1. monoclinic Hf$_{0.5}$Zr$_{0.5}$O$_{2}$ of space group P21/c doped with Ta at a 3.12% cation-site fraction and N at a 1.56% anion-site fraction, 0 GPa, Zr$_{16}$Hf$_{15}$TaO$_{63}$N quasirandom supercell, single configuration: DFT-LDA (remark: not checked against measurements) energy relative to the polar Pca21 phase -47.0 meV per formula unit
2. unsupported (110) nanosheet comprising 5 cationic layers of orthorhombic Pca21-HfO$_{2}$, polar axis: c, adsorbates: none: r2SCAN+rVV10 (remark: not checked against measurements; the k-mesh can miss a band edge) electron affinity (from the bulk band edge, face with the higher vacuum level) 1.33 eV, electron affinity (from the bulk band edge, face with the lower vacuum level) 1.24 eV
3. third transition state in the aqueous cleavage of the Si-O bond of Si(CH2SiH3)(OH)2-OSiH3 (a cluster model of a low-k film or a silane's monolayer) by HF with H3O⁺, 3 further explicit waters, etchant at 1 mol/L, its parts already together, associative path; at this point: H transfer: B3LYP-D4/C-PCM Si-O distance (bond to the leaving group) 1.827 Å, magnitude of the imaginary frequency 345 cm-1
4. gas-phase dissociation SnMeBr3⁺ → SnMeBr2⁺ + Br: ωB97M-V//ωB97X-D3(BJ) (remark: not checked against measurements) dissociation energy at 0 K 0.87 eV
5. loss of one H atom from adsorbed BH$_{3}$ to the Mo(110) surface, leaving BH$_{2}$* and H*, at an oxygen precoverage of 8.0 atoms per nm², cell cross-section 1.12 nm^2: RPBE//rev-vdW-DF2 (remark: any barrier to entering the layer is left out) energy of the transition state relative to the gas-phase reactant -1.21 eV
6. gaseous ZrCl3(py), name: trichloro(pyridine)zirconium: ωB97M-V//ωB97X-D3(BJ) (remark: not checked against measurements) adiabatic electron affinity (the anion is rearranged) 2.18 eV
7. wurtzite cadmium sulfide, Cl$_{S}$: r2SCAN+rVV10 with HSE06 band edges + a hydrogenic model with r2SCAN's band mass (remark: this method missed its lab check) transition level above valence band (+1/0) 2.20 eV, transition level below conduction band (+1/0) 0.03 eV; vs measured: CdS (P63mc): defect level below the conduction band = 32.7 meV (for Cl, donor), defect level below the conduction band = 0.03 eV (for Cl, donor, S site)
8. YAl$_{3}$N$_{4}$ in #8, Ru$_{Al}$, ordered alloy, Wyckoff position 2a, coordinated by 4 N at an average distance of 1.95 Å: r2SCAN with HSE06 band edges highest stable charge 3 e